{"compound": "tetragonal HfSrO3", "space_group": "P4mm", "method": "GW (G₀W₀@LDA)", "calculated Eg [eV]": 5.82, "experiment": "HfSrO3 (cubic perovskite, Pm-3m): band gap 6.1 eV"}
{"compound": "HfZrTi2O8", "space_group": "P2", "method": "HSE06", "calculated Eg [eV]": 4.37}
{"compound": "PtNiGeSi", "space_group": "Pm", "system": "at 15 GPa", "method": "optB88-vdW", "calculated Eg [eV]": 0.00}
{"compound": "hexagonal CuK5Se3", "space_group": "P-62m", "system": "-0.75% isotropic strain within the (0001) plane", "method": "PBEsol", "calculated Eg [eV]": 0.62}
{"compound": "tetragonal TiNbBa2O6", "space_group": "P4/mmm", "system": "+2.25% [100]/[001] shear strain", "method": "PBEsol", "calculated Eg [eV]": 0.00}
{"compound": "monoclinic AlAgSb4O12", "space_group": "P2/m", "method": "PBE+U", "calculated Eg [eV]": 0.00}
{"compound": "trigonal ZnCd4MgS6", "space_group": "P3m1", "system": "+2.4% isotropic strain within the (10-10) plane", "method": "PW91", "calculated Eg [eV]": 1.17}
{"compound": "1T-SnSe2", "space_group": "P-3m1", "method": "GW (G₀W₀@PBE)", "calculated Eg [eV]": 0.74, "experiment": "band gap 1.0 eV (CdI2 type (C6), indirect)"}